Computed values

When Mg2Zn3STe4 (space group R3m) (+1.5% biaxial strain in the (11-20) plane, other dimensions held) is calculated with r2SCAN, the average nearest-neighbor distance ⟨dNN⟩ is 2.620 Å, the shortest S–neighbor distance in the first coordination shell is 2.477 Å and the distance from S to its farthest first-shell neighbor is 2.608 Å.
When monoclinic copper germanium sulphide (+1.6% uniaxial strain along [001], other dimensions held) is calculated with r2SCAN, the average nearest-neighbor distance ⟨dNN⟩ is 2.257 Å, the shortest Cu–neighbor distance in the first coordination shell is 2.288 Å and the distance from Cu to its farthest first-shell neighbor is 2.317 Å.
When CaCdSn2O6 (space group Imm2, no. 44) (on the lattice of CaMgSn2O6) is calculated with r2SCAN, the average nearest-neighbor distance ⟨dNN⟩ is 2.062 Å and the average Cd-site bond length (5 nearest neighbors) is 2.295 Å.
When RbPtO6I (space group P312, no. 149) (+1.6% biaxial strain in the (11-20) plane, other dimensions held) is calculated with r2SCAN, the average nearest-neighbor distance ⟨dNN⟩ is 2.040 Å, the shortest Rb–neighbor distance in the first coordination shell is 2.913 Å and the distance from Rb to its farthest first-shell neighbor is 2.930 Å.
We ran r2SCAN on Tl3H2F (space group I4/mmm, no. 139) (on the lattice of K3H2F) and found that its average nearest-neighbor distance ⟨dNN⟩ is 2.644 Å and its average Tl-site bond length (6 nearest neighbors) is 2.759 Å.
When RbBrF2 (space group R-3m, no. 166) (on the lattice of KBrF2) is calculated with HSE06, the average nearest-neighbor distance ⟨dNN⟩ is 2.142 Å and the average Rb-site bond length (6 nearest neighbors) is 2.724 Å.
When Cu2SnTe3 (space group Imm2, no. 44) (+3% biaxial strain in the (010) plane, other dimensions held) is calculated with r2SCAN, the average nearest-neighbor distance ⟨dNN⟩ is 2.655 Å, the shortest Cu–neighbor distance in the first coordination shell is 2.618 Å and the distance from Cu to its farthest first-shell neighbor is 2.639 Å.
When In8SnPb (space group C2/m) (-2.4% biaxial strain in the (010) plane, other dimensions held) is calculated with r2SCAN, the average nearest-neighbor distance ⟨dNN⟩ is 3.217 Å, the shortest Sn–neighbor distance in the first coordination shell is 3.241 Å and the distance from Sn to its farthest first-shell neighbor is 3.741 Å.
We ran r2SCAN on K2SnMg2Te4 (space group C2/m, no. 12) (on the lattice of Tl2SnMg2Te4) and found that its average nearest-neighbor distance ⟨dNN⟩ is 2.981 Å and its average K-site bond length (8 nearest neighbors) is 3.715 Å.
When Mo4Pt3Cu (space group Cmm2) (on the lattice of Mo4Pt3Ag) is calculated with r2SCAN, the average nearest-neighbor distance ⟨dNN⟩ is 2.724 Å and the average Cu-site bond length (12 nearest neighbors) is 2.784 Å.
When strontium dibromide (space group Fm-3m, no. 225) (on the lattice of BaBr2) is calculated with r2SCAN, the average nearest-neighbor distance ⟨dNN⟩ is 3.343 Å and the average Sr-site bond length (8 nearest neighbors) is 3.343 Å.
We ran r2SCAN on Nb2MoPt (space group P4/mmm, no. 123) (on the lattice of Nb2MoCu) and found that its average nearest-neighbor distance ⟨dNN⟩ is 2.736 Å and its average Pt-site bond length (14 nearest neighbors) is 2.940 Å.
We ran r2SCAN on InAl2NP2 (space group I-4m2, no. 119) (+2.25% shear strain between [100] and [001]) and found that its average nearest-neighbor distance ⟨dNN⟩ is 2.201 Å, its shortest In–neighbor distance in the first coordination shell is 2.474 Å and its distance from In to its farthest first-shell neighbor is 2.485 Å.
When ordered Al0.5Ga1.5Se3 (space group P1, no. 1) (on the lattice of AlGa3S6) is calculated with HSE06, the average nearest-neighbor distance ⟨dNN⟩ is 2.338 Å and the average distance from the Se site to its first coordination shell is 2.379 Å.
We ran r²SCAN+rVV10 on boron nitride (space group Fmm2, no. 42) (+5.4% shear strain between [001] and [010]) and found that its average nearest-neighbor distance ⟨dNN⟩ is 1.443 Å, its shortest B–neighbor distance in the first coordination shell is 1.443 Å and its distance from B to its farthest first-shell neighbor is 1.444 Å.
We ran r2SCAN on NbSiP (space group P4/nmm, no. 129) (+1.5% shear strain between [001] and [110]) and found that its average nearest-neighbor distance ⟨dNN⟩ is 2.550 Å, its shortest P–neighbor distance in the first coordination shell is 2.615 Å and its distance from P to its farthest first-shell neighbor is 3.042 Å.
We ran r2SCAN on Ta2ZnAl (space group I4/mmm) (on the lattice of Ta2AuAl) and found that its average nearest-neighbor distance ⟨dNN⟩ is 2.767 Å and its average Zn-site bond length (12 nearest neighbors) is 2.880 Å.
When rhombohedral bismuth triselenide (+2.4% uniaxial strain along [11-20], other dimensions held) is calculated with r²SCAN+D3(BJ), the average nearest-neighbor distance ⟨dNN⟩ is 2.896 Å, the shortest Bi–neighbor distance in the first coordination shell is 2.850 Å and the distance from Bi to its farthest first-shell neighbor is 3.094 Å.
We ran HSE06 on PNO (space group Cc) (+3% biaxial strain in the (001) plane, other dimensions held) and found that its average nearest-neighbor distance ⟨dNN⟩ is 1.565 Å, its shortest N–neighbor distance in the first coordination shell is 1.551 Å and its distance from N to its farthest first-shell neighbor is 1.552 Å.
We ran HSE06 on BAl4As4Sb (space group I-4m2) (+3% shear strain between [100] and [001]) and found that its average nearest-neighbor distance ⟨dNN⟩ is 2.389 Å, its shortest B–neighbor distance in the first coordination shell is 2.231 Å and its distance from B to its farthest first-shell neighbor is 2.288 Å.
When ordered Mg0.5Cd0.5Se (space group P-4m2, no. 115) (on the lattice of MgCdS2) is calculated with r2SCAN, the average nearest-neighbor distance ⟨dNN⟩ is 2.473 Å and the average Se-site bond length (4 nearest neighbors) is 2.497 Å.
We ran r2SCAN on Ti2Se (space group P63/mmc) (on the lattice of Zr2Se) and found that its average nearest-neighbor distance ⟨dNN⟩ is 2.796 Å and its average Ti-site bond length (3 nearest neighbors) is 2.796 Å.
When MgCd3Se4 (space group P-43m) (on the lattice of MgCd3S4) is calculated with r2SCAN, the average nearest-neighbor distance ⟨dNN⟩ is 2.488 Å and the average Se-site bond length (4 nearest neighbors) is 2.524 Å.
We ran r2SCAN on AgSbO2 (space group C2/c, no. 15) (on the lattice of NaSbO2) and found that its average nearest-neighbor distance ⟨dNN⟩ is 2.066 Å and its average Ag-site bond length (6 nearest neighbors) is 2.596 Å.